An In atom occupying a Sn lattice site in SnGe in F$\bar{4}$3m (6.25% In-doped) was studied in PBE (remark: doubtful), where its average DOS within approximately ±0.4 eV of the Fermi level equals 0.127 states/eV per atom.
Zr$_{6}$MnTe$_{2}$ in P$\bar{6}$2m was studied in PBE, where its average DOS within approximately ±0.4 eV of the Fermi level equals 0.850 states/eV per atom, its near-E$_{F}$ spin polarization equals -8.37 % and its maximum atom-resolved spin moment equals 1.417 μB.
Within rSCAN, Ge3Si5C4 in Pm is found to have an average DOS within approximately ±0.4 eV of the Fermi level of 0.160 states/eV per atom.
Heusler LiPd$_{2}$Ge was studied in LDA, where its average DOS within approximately ±0.4 eV of the Fermi level equals 0.449 states/eV per atom.
A neutral Co antisite on the Al site (8-fold site) in RuCo$_{3}$Al$_{4}$ in P4/mmm (32-atom supercell) was studied in PBEsol, where its average DOS within approximately ±0.4 eV of the Fermi level equals 0.629 states/eV per atom, its near-E$_{F}$ spin polarization equals -13.73 % and its maximum atom-resolved spin moment equals 1.733 μB.
An In atom occupying an Al lattice site in GaAlNAs in R3m (1 in every 7 substituted) was studied in PBEsol, where its average DOS within approximately ±0.4 eV of the Fermi level equals 0.173 states/eV per atom.
Ir$_{4}$AlGa$_{3}$ in Im$\bar{3}$m was studied in r2SCAN+rVV10 (remark: doubtful), where its average DOS within approximately ±0.4 eV of the Fermi level equals 0.316 states/eV per atom.
Within r²SCAN, Hf$_{3}$Ta$_{2}$C$_{5}$ in Immm is found to have an average DOS within approximately ±0.4 eV of the Fermi level of 0.226 states/eV per atom.